DFT results

formula; space group; system; functional; result
perovskite bismuth indate; Pna2₁; -; r2SCAN meta-GGA; "density 8.73 g/cm³; cohesive energy 4.18 eV/atom"
Cd₄NaAs₃; R-3m; -; r2SCAN meta-GGA; net magnetic moment 0.00 μB/atom
ZnY₆Ge₂S₁₄; P3; -; HSE06 hybrid DFT; calculated band gap 3.04 eV
InZn₂AgTe₄; I-42m; -; r2SCAN meta-GGA; energy of the cheapest swap of two unlike atoms 0.17 eV
SnCdSbAs; Cc; -; the study of doping limits (r²SCAN+rVV10, against HSE06's band edges); "n-type doping limit below the conduction-band bottom -0.58 eV; p-type doping limit above the valence-band top -0.13 eV; lower doping limit -0.58 eV"
Ir2TaGa; P4/mmm; -; r2SCAN meta-GGA; volume 14.8 Å³/atom
Hf₅ScN₄; C2/m; Ni at infinite dilution; r2SCAN meta-GGA; "heat of solution of Ni 1.50 eV; heat of solution of Ni at saturation 2.70 eV; change of volume by one atom of Ni 12.1 Å³"
GaAgCa; P-6m2; -; r2SCAN meta-GGA; volume 22.2 Å³/atom